Calculated properties

the aqueous cleavage of the Si-Si bond of Si(OH)2F-SiH3 (a cluster model of silicon) by HF2⁻ (3 further explicit waters, etchant at 1 mol/L, associative path) was studied in DLPNO-CCSD(T)/CBS//B3LYP-D4 plus ωB97M-V/SMD solvation (remark: this method missed its lab check; the change with temperature is unreliable), where its log10 k (Eyring, per bond, k in s⁻¹, 80 °C, 1 M etchant) equals 1.2.

The reaction MoF5* + H2 → MoHF4* + HF on surface product of MoF6 + N-H* → N-MoF5* + HF on a-Si3N4 with 4.3 NH2 and 4.3 NH sites per square nanometer (1.16 nm² surface unit cell, gas-phase pressure of 10 Pa) was studied in transition-state theory on optB88-vdW//r2SCAN+rVV10 (remark: not checked against measurements; its edge-sharing tetrahedra may be unusually reactive; one patch of a glass that a learned potential made; the precursor's own reaction is doubtful; the saddle may be that of another motion; the slab has a lower form), where its Arrhenius activation energy for reaction from the adsorbed state (250 °C) equals 1.10 eV, its decadic logarithm of the rate coefficient in s⁻¹ for reaction out of the adsorbed state at 250 °C equals -1.3, its base-10 logarithm of the reverse rate coefficient in s⁻¹ at 250 °C equals 11.8 and its log10 γ (γ = reaction probability per collision) at 250 °C equals -15.6.

Within r2SCAN-D4/SMD//B3LYP-D4, the Si-N bond-breaking reaction in wet etching of silicon nitride by aqueous F⁻ (cluster model SiF3-NHSiH3) (1 M etchant, 3 more waters treated explicitly, associative channel) (remark: this method missed its lab check; the change with temperature is unreliable; ωB97M-V's Si-N barriers are far below those from measured etch rates) is found to have a log10 k (Eyring, per bond, k in s⁻¹, 80 °C, 1 M etchant) of 7.5.

the elementary step *SiClN(C(CH3)(NCH(CH3)2))(CH(CH3)2) → *SiN(C(CH3)(NCH(CH3)2))(CH(CH3)2) + *Cl on the Co/Si termination of CoSi(100) was studied in harmonic transition-state theory on optB88-vdW//rev-vdW-DF2 (remark: the same calculation in rev-vdW-DF2 missed its lab check on barriers), where its log10(k1/s⁻¹), forward step, T = 200 °C equals 10.0, its log10(k1/s⁻¹), forward step, T = 300 °C equals 10.6, its log10(k1/s⁻¹), forward step, T = 400 °C equals 11.0 and its log10 of the reverse reaction rate per site in s⁻¹ at unit coverages and 300 °C equals 11.9.

The complex formed by an In-site vacancy and an interstitial H atom in monoclinic InGaZnO4 (space group P2/m) (Ga and Zn ordered in rows, charge -1, spin 1/2, on the In site with 6 O at a mean 2.19 Å, about Cs symmetry, nucleus: In with 6 O at 2.12 to 2.27 Å, 3.99 Å from the atom with the most spin, mean of 2 alike) was studied in r2SCAN on HSE06 geometries, where its e²Qq/h of ¹¹⁵In equals -123 MHz and its site spin magnetisation (Voronoi-cell integration) equals 0.000 electrons.

Within ωB97X-D3(BJ), the reactant complex of the gas-phase reaction HfCpCl3 + Si(NH2)(OSiH3)3 → Hf(NH2)CpCl2 + SiCl(OSiH3)3 (singlet; second reactant: a molecular model of an amino group on oxide; surface modeled: silicon oxynitride) is found to have a Si–Cl distance (bond formed in the reaction) of 3.34 Å and a Mayer bond order of the new Si–Cl bond made by the reaction of 0.04.

Within r2SCAN, S at an Al site of the [-111] Σ7 (321) symmetric tilt grain boundary in NiAl with the CsCl structure (one Al atom replaced by solute per 0.92 nm² of GB, 0.6 Å from the boundary plane) (remark: not checked against measurements) is found to have a segregation energy relative to a substitutional site in bulk NiAl (negative = favorable segregation) of -1.24 eV.

Within HSE06, Ir on Si's site in zinc-blende GeSi (space group F-43m) (with the pure elements as reservoirs) (remark: a hybrid suits this metal reservoir poorly; not checked against measurements) is found to have an E_form (EF at midgap) of 1.18 eV, a stable charge state q at midgap EF of 0.00 e, an E_form at the VBM (q = +1) of 0.76 eV, an E_form at the VBM (q = 0) of 1.18 eV and an E_form at the VBM (q = -1) of 1.99 eV.

Within r2SCAN on r2SCAN+rVV10 geometries, a surface N atom (bonded to 3 H and Al; donating 2 H bonds to N, donating an H bond to O; 0.1 Å below the adsorbate-free surface's top heavy atom) beside reacted HCOOH (split into CHO2 (with no bond to the surface) and H (on N)) on AlN(0001), with NH2 on three in four of the top Al atoms and NH3 on the rest (coverage 1.00 per nm²) (remark: the slab has an unscreened polarization field; other products may be lower) is found to have a Bader charge on N in the ground state of -1.54 e and a Bader charge on N in the core-hole state, including the charge of the hole of -1.46 e.

the gas-phase dissociation GaH(OH2)⁻ (in loosely held pieces) → Ga(OH2) + H⁻ was studied in ωB97M-V//ωB97X-D3(BJ) (remark: not checked against measurements), where its dissociation energy at 0 K equals 2.32 eV.

The reaction SiH2Cl2 → SiH2Cl* + Cl* on OH-terminated amorphous Al2O3 (7.2 OH nm⁻²) (lateral cell area: 1.11 nm²) was studied in r2SCAN+rVV10 (remark: this method missed its lab check on barriers; one patch of a glass that a learned potential made; other bonds change too; the slab has a lower form), where its ΔE‡ relative to the separated reactants equals -0.60 eV.

Within BEEF-vdW on rev-vdW-DF2 geometries, an ordered monolayer of the phosphonic acid C12H11O3P (R-PO(OH)2 → RPO3H* + ½ H2, R = biphenyl-4-yl) on bare Ru(0001) (3.17 molecules per nm², 1 per cell) (remark: not checked against measurements) is found to have an average reaction energy per adsorbate (uncoated surface and gas as reference, negative = favourable) of -2.05 eV and a Φ_bare of 5.23 eV.

Within PBEsol, rhombohedral TaBe3 (space group R-3m) (r2SCAN-relaxed structure) is found to have a vF (Fermi-surface average) of 4.56 ×10⁵ m/s.

The reaction Si-C + HF → Si-F + H-C of one molecule with one Si-C bond in Si32C16O48H32 supercell representing OSG (SiCOH) with one CH2 bridge per three oxygen bridges (at one 1.87 Å bond picked for a low product, with the attacked Si bonded to 2 O and 2 C, and the leaving C to 2 H and 2 Si at angles of 107°, 111° and 116° to the bond, with the molecule beside it, before it reacts) was studied in r2SCAN+rVV10 (remark: the glass is a bond-switching model), where its Si···C separation of the attacked centre and the leaving atom equals 1.87 Å, its internuclear distance r between the attacked silicon and the fluorine of the attacking molecule equals 4.02 Å, its distance between the F of the molecule and the transferred H equals 0.96 Å and its separation between the departing carbon and the hydrogen being transferred equals 4.65 Å.

the precursor complex for gas-phase conversion of WCl5 and SiF(OSiH3)3 into WCl4F and SiCl(OSiH3)3 (doublet; second reactant: a molecular model of a fluoride; surface modeled: silica) was studied in ωB97M-V//ωB97X-D3(BJ) (remark: not checked against measurements; strong spin-orbit coupling is left out), where its H − H(separated reactants) at 298 K equals -44.3 kJ mol⁻¹.

Within transition-state theory on PBEsol with r2SCAN+rVV10's prefactor, a single Ru adatom on W(110) with Mg in a quarter of its top layer (remark: not checked against measurements; the added element's arrangement is assumed) is found to have a k_hop per path along the easiest direction (T = 25 °C) of 8.2e-24 s⁻¹, a k_hop per path along the easiest direction (T = 100 °C) of 1.2e-16 s⁻¹, a k_hop per path along the easiest direction (T = 250 °C) of 1.8e-08 s⁻¹ and a k_hop per path along the easiest direction (T = 400 °C) of 0.00061 s⁻¹.

gaseous SiMe2I (name: iododimethylsilicon) was studied in binary-encounter-Bethe (BEB) theory on Hartree-Fock orbitals with an ωB97M-V threshold (remark: not checked against measurements), where its Maxwellian electron-impact ionization rate coefficient at Te = 2 eV equals 8.5e-16 m³/s, its Maxwellian electron-impact ionization rate coefficient at Te = 3 eV equals 5.2e-15 m³/s, its Maxwellian electron-impact ionization rate coefficient at Te = 5 eV equals 2.8e-14 m³/s and its Maxwellian electron-impact ionization rate coefficient at Te = 10 eV equals 1.2e-13 m³/s.

Within ωB97X-D3(BJ), gaseous Si(OMe)⁻ (triplet, anion of: methoxosilicon) is found to have an energy of zero-point vibrations of 1.113 eV, a smallest harmonic wavenumber of 102 cm⁻¹ and a highest harmonic vibrational frequency of 3026 cm⁻¹.

Within r2SCAN+rVV10 on rev-vdW-DF2 geometries, an ordered monolayer of the carboxylic acid C7H6O2 (R-COOH → RCOO* + ½ H2, R = phenyl) on bare TiN(100) (remark: this kind of calculation missed its lab check) is found to have a surface coverage that minimizes the energy per molecule (out of 3.2, 3.74 and 4.48) of 4.48 molecules/nm².

NH2 adsorbed on dried amorphous SiO2, with strained, exposed Si and 1.4 free OH per nm² (coverage 0.69 per nm², intact) was studied in HSE06-D3//r2SCAN+rVV10 (remark: the same calculation in r2SCAN+rVV10 missed its lab check; one small patch, and a learned potential made the glass; the surface is metastable, as it has a lower form), where its adsorption energy (negative if bound) equals -1.36 eV.

Within PBEsol, wurtzite AlN with Nd on 8.33% of the cation sites (stress-free, one quasi-random Al44Nd4N48 cell, lowest unconstrained path found for polarization reversal in 48 formula units) (remark: not checked against measurements) is found to have a polarization switching barrier of 66.3 meV per formula unit.

Within DD-r2SCAN, Hf-site Hg in m-HfO2 (total magnetic moment 1 μB for q = -3 and 0 μB for q = -4, metastable configuration at q = -3) (remark: one charge is never the lowest (negative U); it has rearranged away from the named sites; the host also self-traps holes; such values missed their lab check) is found to have a classical (Franck-Condon) emission energy for radiative hole capture at charge -4 of 2.98 eV and a vertical photoionization energy for hole emission from charge state -3 of 6.00 eV.

Within r2SCAN+rVV10, single Li atom on freestanding monolayer 1H-MoTe2 with an O_Te substitutional defect in the upper face (at the first-order saddle point of the penetration path) is found to have a ΔE_def(sheet) of 1.61 eV.

gaseous [AlH2Et]2 was studied in PBE0-D3(BJ), where its molecular dipole equals 0.00 D, its HOMO energy, E_HOMO equals -7.53 eV, its calculated HOMO–LUMO gap equals 7.01 eV, its vibrational zero-point energy equals 419.7 kJ mol⁻¹, its standard entropy S° at 298 K equals 419 J/(mol K) and its harmonic frequency of the strongest IR band equals 1449 cm⁻¹.